We ran LDA on the alpha-GeTe(11-20) surface (12.7 Å film) and found that its electron affinity is 4.24 eV. Measurements on GeTe (R3m) find an electron affinity of 4.2 eV (2e+20 carriers per cm³, from Al-Al2O3-GeTe junction, tunnelling). We ran GGA-PBE on an isolated sheet of Pb2SSe and found that its electron affinity is 3.09 eV. We ran HSE06@PBE on the TeZn(110) surface (13.1 Å film) and found that its electron affinity is 3.36 eV. As measured, TeZn (cubic, F-43m) has an electron affinity of 3.5 eV. We ran r²SCAN on the CdHgTe2(11-20) surface in P3m1 (6.9 Å film) and found that its electron affinity is 3.80 eV.